First-principles data

Si, arsenic-carbon pair ($\mathrm{As_{Si}}$–$\mathrm{C_{i}}$), charge 0, spin 1/2, about Cs symmetry, nucleus: Si with 4 Si at 2.32 to 2.36 Å, 3.32 Å from the atom with the most spin, mean of 2 alike
functional: DD-PBE0 on HSE06 geometries
remark: sensitive to the k-mesh; the isotropic part lacks core polarization
isotropic part of the ²⁹Si hyperfine tensor: -26.4 MHz
A$_{dip}$(²⁹Si) (A∥ = A$_{iso}$ + 2A_dip): -4.80 MHz

4H-SiC (P6$_{3}$mc), carbon-hydrogen pair ($\mathrm{C_{i}}$–$\mathrm{H_{i}}$), 4H polytype, charge 0, spin 1/2, about Cs symmetry, nucleus: Si with 4 C at 1.78 to 1.90 Å, 1.78 Å from the atom with the most spin
functional: r²SCAN on HSE06 geometries
remark: the isotropic part lacks core polarization
isotropic part of the ²⁹Si hyperfine tensor: 29.8 MHz
A$_{dip}$(²⁹Si) (A∥ = A$_{iso}$ + 2A_dip): -1.67 MHz